* amorphous oxide of In and Zn in the atomic ratio 1:2, O atom (neighbours Zn at 1.97 Å (which has 4 O), Zn at 2.02 Å (4 O), In at 2.17 Å (4 O), In at 2.34 Å (6 O); 2.89 Å from the defect) at an O vacancy (charge +1; the missing O was bonded to 2 In and 2 Zn; nearest metals In at 2.0 Å, Zn at 2.3 Å, Zn at 2.5 Å, In at 2.7 Å and Zn at 3.2 Å): HSE06 on r2SCAN geometries (remark: a learned potential made the glass; it may ionize in a larger cell; this form is never the stable one in HSE06) net s spin on the atom (in its PAW sphere) 0.008 electrons, net p spin on the atom (in its PAW sphere) 0.061 electrons
* amorphous oxide with a metal composition of In:Ga:Zn = 5:1:6, In atom (neighbours O at 2.13, 2.14, 2.23, 2.23, 2.25 and 2.43 Å; nearest metal Zn at 3.29 Å; 3.11 Å from the defect) at interstitial H (charge 0; as H on metal; nearest metals Ga at 1.8 Å, Zn at 2.6 Å, Zn at 2.7 Å, Ga at 2.7 Å and In at 3.1 Å): DFT-r2SCAN (remark: a learned potential made the glass; this form is never the stable one in HSE06) net s spin on the atom (in its PAW sphere) -0.002 electrons, net p spin on the atom (in its PAW sphere) -0.002 electrons, net d spin on the atom (in its PAW sphere) 0.000 electrons
* amorphous InGaZnO4 of low density (4.75 g/cm³), Ga atom (neighbours O at 1.84, 1.84, 1.84 and 1.88 Å; nearest metal In at 2.94 Å; 4.23 Å from the defect) at an O vacancy holding one H (charge 0; as H on metal; the missing O was bonded to 2 In and 1 Ga; nearest metals Ga at 1.8 Å, In at 2.2 Å, In at 2.4 Å, Ga at 3.3 Å and Zn at 3.3 Å): LAK on r2SCAN geometries (remark: a learned potential made the glass; it may ionize in a larger cell; this form is never the stable one in HSE06) net s spin on the atom (in its PAW sphere) 0.011 electrons, net p spin on the atom (in its PAW sphere) 0.008 electrons, net d spin on the atom (in its PAW sphere) 0.001 electrons
* amorphous oxide with a metal composition of In:Ga:Zn = 3:1:2, Ga atom (neighbours O at 1.85, 1.94, 1.97, 1.99 and 2.04 Å; nearest metal Ga at 2.84 Å; 4.25 Å from the defect) at an O vacancy holding one H (charge 0; as H on metal; the missing O was bonded to 3 In and 1 Ga; nearest metals Zn at 1.7 Å, Ga at 1.8 Å, In at 2.5 Å, Zn at 2.9 Å and Zn at 3.5 Å): DFT-r2SCAN (remark: a learned potential made the glass; this form is never the stable one in HSE06) net s spin on the atom (in its PAW sphere) 0.003 electrons, net p spin on the atom (in its PAW sphere) 0.002 electrons, net d spin on the atom (in its PAW sphere) 0.000 electrons
* amorphous oxide of Ga and Zn in the atomic ratio 2:1, Ga atom (neighbours O at 1.82, 1.82, 1.89 and 2.02 Å; nearest metal Zn at 2.84 Å; 4.64 Å from the defect) at an O vacancy holding one H (charge 0; as H on metal; the missing O was bonded to 2 Ga and 1 Zn; nearest metals Ga at 1.8 Å, Ga at 2.1 Å, Zn at 2.4 Å, Ga at 3.6 Å and Ga at 3.6 Å): LAK on r2SCAN geometries (remark: a learned potential made the glass; it may ionize in a larger cell; this form is never the stable one in HSE06) net s spin on the atom (in its PAW sphere) 0.010 electrons, net p spin on the atom (in its PAW sphere) 0.005 electrons, net d spin on the atom (in its PAW sphere) 0.000 electrons
* amorphous oxide of Ga and Zn in the atomic ratio 1:5, Zn atom (neighbours O at 1.91, 1.92 and 1.95 Å; nearest metal Zn at 2.89 Å; 1.85 Å from the defect) at an O vacancy (charge +1; the missing O was bonded to 1 Ga and 2 Zn; nearest metals Ga at 1.7 Å, Zn at 1.9 Å, Zn at 2.0 Å, Ga at 3.1 Å and Zn at 3.2 Å): LAK on r2SCAN geometries (remark: a learned potential made the glass; this form is never the stable one in HSE06) net s spin on the atom (in its PAW sphere) 0.005 electrons, net p spin on the atom (in its PAW sphere) 0.020 electrons, net d spin on the atom (in its PAW sphere) 0.015 electrons
* amorphous Ga$_2$O$_3$, Ga atom (neighbours O at 1.88, 1.91, 1.97 and 1.98 Å; H at 1.61 Å; nearest metal Ga at 2.83 Å; 1.61 Å from the defect) at an O vacancy holding one H (charge 0; as H on metal; the missing O was bonded to 3 Ga; nearest metals Ga at 1.7 Å, Ga at 1.8 Å, Ga at 2.1 Å, Ga at 3.4 Å and Ga at 3.4 Å): HSE06 on r2SCAN geometries (remark: a learned potential made the glass; this form is never the stable one in HSE06) net s spin on the atom (in its PAW sphere) 0.025 electrons, net p spin on the atom (in its PAW sphere) 0.029 electrons, net d spin on the atom (in its PAW sphere) 0.007 electrons
* amorphous oxide of In and Ga in the atomic ratio 2:1, In atom (neighbours O at 2.05, 2.06 and 2.11 Å; nearest metal In at 3.09 Å; 2.18 Å from the defect) at an O vacancy (charge +1; the missing O was bonded to 4 In; nearest metals In at 2.1 Å, In at 2.2 Å, In at 2.3 Å, In at 2.7 Å and Ga at 3.6 Å): LAK on r2SCAN geometries (remark: a learned potential made the glass; this form is never the stable one in HSE06) net s spin on the atom (in its PAW sphere) 0.036 electrons, net p spin on the atom (in its PAW sphere) 0.049 electrons, net d spin on the atom (in its PAW sphere) 0.014 electrons
* amorphous oxide of In and Zn in the atomic ratio 1:1, O atom (neighbours Zn at 1.92 Å (which has 4 O), Zn at 1.95 Å (4 O), Zn at 1.97 Å (3 O), In at 2.28 Å (6 O); 3.37 Å from the defect) at an O vacancy (charge +1; the missing O was bonded to 1 In and 2 Zn; nearest metals Zn at 1.7 Å, Zn at 2.0 Å, In at 2.4 Å, In at 3.4 Å and Zn at 3.6 Å): DFT-r2SCAN (remark: a learned potential made the glass; the structure isn't a minimum in HSE06; it may ionize in a larger cell; this form is never the stable one in HSE06) net s spin on the atom (in its PAW sphere) 0.004 electrons, net p spin on the atom (in its PAW sphere) 0.047 electrons
* amorphous oxide with a metal composition of In:Ga:Zn = 1:3:2, Ga atom (neighbours O at 1.79, 1.82 and 1.83 Å; nearest metal In at 2.87 Å; 2.52 Å from the defect) with the most spin in its sphere at an O vacancy holding one H (charge 0; as H on metal; the missing O was bonded to 2 Ga and 1 Zn; nearest metals Ga at 1.9 Å, Zn at 1.9 Å, Ga at 2.5 Å, Ga at 3.2 Å and In at 3.4 Å): DFT-r2SCAN (remark: a learned potential made the glass; this form is never the stable one in HSE06) net s spin on the atom (in its PAW sphere) 0.055 electrons, net p spin on the atom (in its PAW sphere) 0.076 electrons, net d spin on the atom (in its PAW sphere) 0.015 electrons
* amorphous oxide of In and Ga in the atomic ratio 1:5, Ga atom (neighbours O at 1.84, 1.88, 1.89, 2.00 and 2.24 Å; nearest metal Ga at 2.92 Å; 2.05 Å from the defect) at an O vacancy (charge +1; the missing O was bonded to 2 In and 2 Ga; nearest metals Ga at 2.1 Å, In at 2.2 Å, In at 2.2 Å, Ga at 2.6 Å and Ga at 3.1 Å): LAK on r2SCAN geometries (remark: a learned potential made the glass; this form is never the stable one in HSE06) net s spin on the atom (in its PAW sphere) 0.004 electrons, net p spin on the atom (in its PAW sphere) 0.003 electrons, net d spin on the atom (in its PAW sphere) 0.007 electrons
* amorphous oxide with a metal composition of In:Ga:Zn = 1:1:2, In atom (neighbours O at 2.02, 2.05, 2.12 and 2.15 Å; nearest metal Zn at 3.14 Å; 3.97 Å from the defect) at an O vacancy holding one H (charge 0; as H on metal; the missing O was bonded to 2 Ga and 1 Zn; nearest metals Ga at 1.9 Å, Zn at 2.5 Å, Ga at 2.7 Å, Zn at 3.1 Å and Zn at 3.2 Å): LAK on r2SCAN geometries (remark: a learned potential made the glass; this form is never the stable one in HSE06) net s spin on the atom (in its PAW sphere) 0.001 electrons, net p spin on the atom (in its PAW sphere) 0.001 electrons, net d spin on the atom (in its PAW sphere) 0.000 electrons